Task: estimate the DD-RSH-CAM result for substitutional Cu on the Ga site in zinc-blende GaSb in F-43m.
Answer: distance from the Cu atom to its nearest neighbour, Sb (charge 0) 2.50 Å, displacement of the Cu atom from the lattice site (charge 0) 0.05 Å, distance from the Cu atom to its nearest neighbour, Sb (charge -1) 2.51 Å, displacement of the Cu atom from the lattice site (charge -1) 0.06 Å, distance from the Cu atom to its nearest neighbour, Sb (charge -2) 2.52 Å and displacement of the Cu atom from the lattice site (charge -2) 0.06 Å